formula; space group; method; result
Cu2MnGeTe2S2; C2, monoclinic; r2SCAN; "r.m.s. amplitude of vibration of sulfur parallel to the a axis at 298 K 0.100 angstrom; rms displacement u_rms of S along [010] at T = 298 K 0.102 angstrom; rms thermal displacement of S atoms parallel to c at 298 K 0.103 angstrom"
AgBi2RuO8; Cmmm; r2SCAN; "r.m.s. amplitude of vibration of silver parallel to the a axis at 298 K 0.066 angstrom; rms displacement u_rms of Ag along [010] at T = 298 K 0.107 angstrom; rms thermal displacement of Ag atoms parallel to c at 298 K 0.063 angstrom; r.m.s. amplitude of vibration of bismuth parallel to the a axis at 298 K 0.081 angstrom; rms displacement u_rms of Bi along [010] at T = 298 K 0.072 angstrom; rms thermal displacement of Bi atoms parallel to c at 298 K 0.060 angstrom"
SrAg2SnSe2S2; C2, monoclinic; r2SCAN+rVV10; "r.m.s. amplitude of vibration of silver parallel to the a axis at 298 K 0.166 angstrom; rms displacement u_rms of Ag along [010] at T = 298 K 0.161 angstrom; rms thermal displacement of Ag atoms parallel to c at 298 K 0.134 angstrom; r.m.s. amplitude of vibration of strontium parallel to the a axis at 298 K 0.144 angstrom; rms displacement u_rms of Sr along [010] at T = 298 K 0.143 angstrom; rms thermal displacement of Sr atoms parallel to c at 298 K 0.154 angstrom"
α-sodium trioxovanadate(V); C2/c, monoclinic; r2SCAN; "r.m.s. amplitude of vibration of sodium parallel to the a axis at 298 K 0.141 angstrom; rms displacement u_rms of Na along [010] at T = 298 K 0.131 angstrom; rms thermal displacement of Na atoms parallel to c at 298 K 0.132 angstrom; r.m.s. amplitude of vibration of vanadium parallel to the a axis at 298 K 0.101 angstrom; rms displacement u_rms of V along [010] at T = 298 K 0.117 angstrom; rms thermal displacement of V atoms parallel to c at 298 K 0.087 angstrom"
HfVSi2O7; C2, monoclinic; r2SCAN+U; "r.m.s. amplitude of vibration of silicon parallel to the a axis at 298 K 0.058 angstrom; rms displacement u_rms of Si along [010] at T = 298 K 0.065 angstrom; rms thermal displacement of Si atoms parallel to c at 298 K 0.057 angstrom; r.m.s. amplitude of vibration of oxygen parallel to the a axis at 298 K 0.079 angstrom; rms displacement u_rms of O along [010] at T = 298 K 0.089 angstrom; rms thermal displacement of O atoms parallel to c at 298 K 0.083 angstrom"
GaAlVF6; P312, trigonal; r2SCAN+U; "rms thermal displacement of Ga atoms parallel to c at 298 K 0.196 angstrom; rms displacement of Ga perpendicular to c at 298 K 0.171 angstrom; rms thermal displacement of Al atoms parallel to c at 298 K 0.142 angstrom; rms displacement of Al perpendicular to c at 298 K 0.102 angstrom; rms thermal displacement of V atoms parallel to c at 298 K 0.145 angstrom; rms displacement of V perpendicular to c at 298 K 0.101 angstrom"
Cu2HgSnTe2Se2; C2, monoclinic; r2SCAN+rVV10; "r.m.s. amplitude of vibration of tin parallel to the a axis at 298 K 0.106 angstrom; rms displacement u_rms of Sn along [010] at T = 298 K 0.113 angstrom; rms thermal displacement of Sn atoms parallel to c at 298 K 0.113 angstrom; r.m.s. amplitude of vibration of tellurium parallel to the a axis at 298 K 0.117 angstrom; rms displacement u_rms of Te along [010] at T = 298 K 0.115 angstrom; rms thermal displacement of Te atoms parallel to c at 298 K 0.116 angstrom"
Li7UO6; R3, rhombohedral; r2SCAN+U; "rms thermal displacement of Li atoms parallel to c at 298 K 0.113 angstrom; rms displacement of Li perpendicular to c at 298 K 0.109 angstrom; rms thermal displacement of U atoms parallel to c at 298 K 0.056 angstrom; rms displacement of U perpendicular to c at 298 K 0.062 angstrom; rms thermal displacement of O atoms parallel to c at 298 K 0.086 angstrom; rms displacement of O perpendicular to c at 298 K 0.086 angstrom"